Calculated properties

WOCl₄(g) + 2 Al(CH₃)₃(g) = W(s) + 2 Al(CH₃)Cl₂(g) + CO(g) + 3 CH₄(g); CCSD(T) with measured sublimation enthalpies; 298 K reaction enthalpy -4.16 eV
one HF molecule on free-standing graphene with a trivacancy, in its physisorption well; HSE06-D3(BJ) on r²SCAN+rVV10 geometries (remark: the molecule can also react with the sheet); magnetic moment from the integrated net spin density 1 Bohr magnetons
aminated m-HfO₂(001) (bridging NH₂: 3.8 nm⁻², bridging OH: 3.8 nm⁻²), band of the wag of NH2 bonded to two Hf (mixed with the Mo-O stretch of O bonded to Hf and Mo; one mode per cell) at the reacting site after the step N-H* + MoO2Cl2 → N-MoO2Cl* + HCl, cell covering 1.1 square nanometres; r²SCAN+rVV10 (remark: such values missed their lab check in r2SCAN+rVV10; the product may have lower forms); harmonic normal-mode frequency 785 1/cm
a Si dangling bond (backed by three N) with added O near the interface of Si3N4 on the polar faces of GaN, 1.0 Å into the amorphous Si3N4 from interface 2, the N face, (000-1), of GaN against Si3N4; DFT (r2SCAN) (remark: one site in one model; the site was built around H, so may be tight; a lower structure may be missing; the passivant also bonds to other atoms; not checked against measurements); E_b(O) at constant q = 0 (vs. free O atom, E_b > 0 means bound) 5.57 eV; E_b(O) at constant q = -1 (vs. free O atom, E_b > 0 means bound) 8.12 eV; energy released on binding a free O atom with the Fermi level in the middle of the GaN band gap 5.40 eV; binding energy relative to an isolated O atom with the Fermi level at the conduction band minimum of GaN (positive = bound) 7.76 eV